First-principles data

quartz-type GeO₂, Y_Ge, charge 0, spin 1/2, about C1 symmetry, nucleus: Ge with 4 O at 1.73 to 1.81 Å, 1.81 Å from the atom with the most spin / r2SCAN on HSE06 geometries (remark: a lower, rearranged state exists; the isotropic part lacks core polarization) / ⁷³Ge isotropic HF parameter a 20.0 MHz / b(⁷³Ge) (hyperfine tensor with A∥ = a + 2b) 0.44 MHz
diamond-cubic Ge, As_Ge–V_Ge, at the measured lattice, charge 0, spin 1/2, about Cs symmetry, nucleus: Ge with 3 Ge at 2.47 to 2.48 Å, with the most spin / r2SCAN on HSE06 geometries (remark: probably depends on the cell's size; sensitive to the k-mesh; rough, as it's sensitive to the k-mesh; the isotropic part lacks core polarization) / ⁷³Ge isotropic HF parameter a -152 MHz / b(⁷³Ge) (hyperfine tensor with A∥ = a + 2b) -13.2 MHz
zinc-blende SiGe, W_Si, an ordered alloy, charge 0, spin 1, about Td symmetry, nucleus: Ge with 3 Si at 2.40 Å and 1 W at 2.49 Å, 2.49 Å from the atom with the most spin, mean of 4 alike / HSE06 (remark: the isotropic part lacks core polarization) / ⁷³Ge isotropic HF parameter a 16.0 MHz / b(⁷³Ge) (hyperfine tensor with A∥ = a + 2b) 0.87 MHz